Calculated properties

Rh2Ir7 in P-31m was studied in HSE06 (remark: doubtful: it includes the strain energy of another functional's geometry), where its formation energy equals -0.01 eV/atom. Within MACE-MPA-0 (machine-learned potential), ScY2Te2 in P4/mbm is found to have a formation energy of -1.01 eV/atom. Y2Ni2Ga in Immm was studied in mBEEF (remark: doubtful: it includes the strain energy of another functional's geometry), where its formation energy equals -0.62 eV/atom. Y2SnTe4 in C2/m was studied in PBEsol, where its formation energy equals -1.05 eV/atom. Within GAM, Ag3GeS4 in Pmn21 (remark: doubtful: it includes the strain energy of another functional's geometry) is found to have a formation energy of -0.10 eV/atom. Within SCAN+rVV10, VTl2Cl5F in I4mm (remark: doubtful: it includes the strain energy of another functional's geometry) is found to have a formation energy of -1.61 eV/atom. SnNi2O4 in Fd-3m was studied in PBEsol, where its formation energy equals -1.06 eV/atom. Within HSE06, Al2ZnSc3 in P4/mmm (remark: doubtful: it includes the strain energy of another functional's geometry) is found to have a formation energy of -0.48 eV/atom. Within PBEsol, In3GaAl2As2P4 in Cm is found to have a formation energy of -0.33 eV/atom. Within r²SCAN, SnHgPb2TeSe3 in Pm is found to have a formation energy of -0.42 eV/atom. Within LAK, Sr4SnPbS6 in C2 (remark: doubtful: it includes the strain energy of another functional's geometry) is found to have a formation energy of -1.84 eV/atom. ZrIrAs in P-62m was studied in PET-MAD-S 1.6 (machine-learned potential), where its formation energy equals -0.91 eV/atom. Within PBEsol, Sn8Rh5Ir in P-1 is found to have a formation energy of -0.41 eV/atom. Na2CdSnS4 in I-4 was studied in r²SCAN, where its formation energy equals -0.97 eV/atom. NiCeSb2 in P4/nmm was studied in HSE06 (remark: doubtful: it includes the strain energy of another functional's geometry), where its formation energy equals -0.85 eV/atom. Within PET-OMat-S (machine-learned potential), ordered NbAs0.5P0.5 in Imm2 is found to have a formation energy of -0.81 eV/atom. Mg4Sc6HfZr in I4/mmm was studied in r²SCAN, where its formation energy equals -0.04 eV/atom. A15 SnTa3 was studied in r²SCAN, where its formation energy equals -0.08 eV/atom. Within PBEsol+D3, Zn4Mg3Se7 in R3m (remark: doubtful: it includes the strain energy of another functional's geometry) is found to have a formation energy of -0.84 eV/atom. Within PBEsol+D3, Sn2CdBeP4 in I-4 is found to have a formation energy of -0.17 eV/atom. Within PBEsol, AuCaAs in P63mc is found to have a formation energy of -0.88 eV/atom. Pt2MnZr in I4/mmm was studied in HSE06 (remark: doubtful: it includes the strain energy of another functional's geometry), where its formation energy equals -0.99 eV/atom. Sn4Zn2Ba3 in C2/m was studied in PBEsol, where its formation energy equals -0.59 eV/atom. CuNiCo in P4/nmm was studied in HSE06 (remark: doubtful: it includes the strain energy of another functional's geometry), where its formation energy equals 0.02 eV/atom.